crystal  space group  system  theory  remark  result
MgAg2MnO4  P2/m  neutral Ag vacancy (site 1 of 2), 32-atom cell  HSE06  -  calculated widest gap near the Fermi level 1.116 eV; calculated gap between filled and empty levels 0.056 eV; net spin moment of the cell 11 μB; largest spin moment on one atom 3.051 μB
monoclinic InVO4  C2/m  Cu substituting for In (site 1 of 2), 1 in 4  HSE06  -  calculated widest gap near the Fermi level 2.556 eV; calculated gap between filled and empty levels 1.753 eV; net spin moment of the cell 2 μB; largest spin moment on one atom 1.099 μB
Bi2MnNiO6  P21/c  Sb substituting for Bi, 1 in 8  HSE06  -  calculated widest gap near the Fermi level 1.982 eV; calculated gap between filled and empty levels 1.982 eV; net spin moment of the cell 20 μB; largest spin moment on one atom 2.816 μB
BeZnSe2  Cm  -  HSE06  -  calculated widest gap near the Fermi level 3.494 eV; calculated gap between filled and empty levels 3.494 eV
RbYIn2Cl6  R3  sulfur on the chlorine site (S_Cl) (site 2 of 2), substituted fraction x = 1/24  DD-RSH-CAM  doubtful  calculated widest gap near the Fermi level 2.324 eV
Rb2ReCl6  Fm-3m  neutral He interstitial, 36-atom cell  HSE06  not the ground state  calculated widest gap near the Fermi level 2.863 eV; calculated gap between filled and empty levels 2.863 eV; net spin moment of the cell 12 μB; largest spin moment on one atom 2.133 μB
Ba3SiO5  I4/mcm  Li substituting for Si, 1 in 4  DD-RSH-CAM  -  calculated widest gap near the Fermi level 2.308 eV; calculated gap between filled and empty levels 0.000 eV; net spin moment of the cell 1 μB; largest spin moment on one atom 0.513 μB
ordered Cd0.5Hg0.5Se0.5Te0.5  P2  zinc on the mercury site (Zn_Hg) (next to 2 Se and 2 Te), substituted fraction x = 1/6  revPBE0  -  calculated widest gap near the Fermi level 1.513 eV; calculated gap between filled and empty levels 1.513 eV